Calculated properties

Task: estimate the r²SCAN result for a neutral Al vacancy in SrMg6Al2 (P4/mmm) (72-atom cell).
Answer: mean outward shift of the defect site's first shell of neighbours 0.017 Å and largest shift of a host atom 0.071 Å

Task: estimate the r²SCAN result for a neutral Sn vacancy defect in La6SnSb (P4/mmm) (32-atom cell).
Answer: mean outward shift of the defect site's first shell of neighbours 0.097 Å and largest shift of a host atom 0.103 Å

Task: estimate the r²SCAN result for a neutral Te-on-Bi antisite in Y4BiTe3 (Cmmm) (32-atom cell).
Answer: mean outward shift of the defect site's first shell of neighbours 0.003 Å and largest shift of a host atom 0.022 Å

Q: What does r²SCAN give for a neutral Ni vacancy defect in LaScNi2Sn2 (C2/m) (24-atom cell)?
A: The mean outward shift of the defect site's first shell of neighbours is 0.010 Å and the largest shift of a host atom is 0.090 Å.

Q: What does r²SCAN give for a neutral B vacancy defect in BaLaPt8B2 (P6/mmm) (36-atom cell)?
A: The mean outward shift of the defect site's first shell of neighbours is 0.004 Å and the largest shift of a host atom is 0.133 Å.

Q: What does r²SCAN give for a neutral Ga-on-Ru antisite (6-fold site) in Y3Ru3Ga8 (C2/m) (28-atom cell)?
A: The mean outward shift of the defect site's first shell of neighbours is 0.063 Å and the largest shift of a host atom is 0.190 Å.

Task: estimate the r²SCAN result for a neutral Al vacancy defect (site 2 of 2) in LaAg6Al6 (C2/m) (26-atom cell).
Answer: mean outward shift of the defect site's first shell of neighbours -0.055 Å and largest shift of a host atom 0.166 Å

Task: estimate the r²SCAN result for a neutral Sn-on-Ti antisite in TiRh2Sn (I4/mmm) (32-atom cell).
Answer: mean outward shift of the defect site's first shell of neighbours 0.038 Å and largest shift of a host atom 0.052 Å

Task: estimate the r²SCAN result for a neutral Bi vacancy defect (site 2 of 2) in Bi3AsSe2 (C2/c) (36-atom cell) (remark: doubtful: the cells may differ in a second way, such as a distortion that only some of them made, so their differences needn't come from the stated change).
Answer: mean outward shift of the defect site's first shell of neighbours -0.026 Å and largest shift of a host atom 0.762 Å

Q: What does r2SCAN+D3(BJ) give for a neutral Hf vacancy defect (3-fold site) in Hf2SnS5Te (P3m1) (36-atom cell)?
A: The mean outward shift of the defect site's first shell of neighbours is -0.053 Å and the largest shift of a host atom is 0.383 Å.

Task: estimate the r²SCAN result for a neutral Nb vacancy (site 2 of 4) in Nb4VC2N3 (Amm2) (50-atom cell).
Answer: mean outward shift of the defect site's first shell of neighbours 0.134 Å and largest shift of a host atom 0.156 Å

Task: estimate the r²SCAN result for a neutral Ge-on-C antisite in Sc4InGeC2 (P-6m2) (32-atom cell).
Answer: mean outward shift of the defect site's first shell of neighbours 0.201 Å and largest shift of a host atom 0.244 Å

Task: estimate the r²SCAN result for a neutral Ge vacancy defect in GeGa4Se7 (Pc) (48-atom cell).
Answer: mean outward shift of the defect site's first shell of neighbours 0.011 Å and largest shift of a host atom 0.390 Å

Task: estimate the r²SCAN result for a neutral Ir-on-Sc antisite (15-fold site) in Sc3IrO (Cmcm) (30-atom cell) (remark: doubtful: a label or description may not fit the structure that was computed).
Answer: mean outward shift of the defect site's first shell of neighbours 0.247 Å

Q: What does r²SCAN give for a neutral In-on-Cr antisite in InCrO3 (R-3) (40-atom cell)?
A: The mean outward shift of the defect site's first shell of neighbours is 0.120 Å and the largest shift of a host atom is 0.152 Å.

Q: What does r²SCAN give for a neutral Ni-on-Ga antisite (4-fold site) in SrPtNiGa2 (P4/nmm) (30-atom cell)?
A: The mean outward shift of the defect site's first shell of neighbours is 0.008 Å and the largest shift of a host atom is 0.079 Å.

Q: What does r²SCAN give for a neutral Ta vacancy defect (next to 6 Ir, 5 Si, 2 Ta and 2 Zr) in ZrTa3Ir4Si4 (Pm) (24-atom cell)?
A: The mean outward shift of the defect site's first shell of neighbours is -0.021 Å and the largest shift of a host atom is 0.169 Å.

Task: estimate the r²SCAN result for a neutral Al vacancy defect in MnCrAlO4 spinel (Imma) (28-atom cell).
Answer: mean outward shift of the defect site's first shell of neighbours 0.254 Å and largest shift of a host atom 0.363 Å

Q: What does HSE06 give for a neutral O vacancy defect (site 5 of 6) in MgCdZn4O6 (Pm) (24-atom cell)?
A: The mean outward shift of the defect site's first shell of neighbours is -0.062 Å and the largest shift of a host atom is 0.174 Å.

Q: What does r²SCAN give for a neutral Pd-on-Cu antisite (next to 6 Cu and 8 Pd) in Pd6Cu5Ge (Immm) (24-atom cell) (remark: doubtful: the result may have an error that comes from the set-up or the analysis)?
A: The mean outward shift of the defect site's first shell of neighbours is 0.020 Å.

Task: estimate the r²SCAN result for a neutral Mg vacancy defect in Mg2CdHgTe4 (Amm2) (32-atom cell).
Answer: mean outward shift of the defect site's first shell of neighbours -0.186 Å and largest shift of a host atom 0.265 Å

Q: What does rVV10 give for a neutral Se vacancy defect (site 5 of 6) in InGa7Te2Se6 (P1) (32-atom cell)?
A: The mean outward shift of the defect site's first shell of neighbours is 0.207 Å and the largest shift of a host atom is 0.631 Å.

Q: What does r²SCAN give for a neutral Ga vacancy defect (next to 7 Rh and 1 Ru) in RuRh2Ga3 (P-3m1) (36-atom cell)?
A: The mean outward shift of the defect site's first shell of neighbours is 0.035 Å and the largest shift of a host atom is 0.085 Å.

Task: estimate the r²SCAN result for a neutral Ga-on-Ag antisite (site 2 of 4) in Sr2Ag5Ga3 (P-4m2) (30-atom cell).
Answer: mean outward shift of the defect site's first shell of neighbours -0.025 Å and largest shift of a host atom 0.106 Å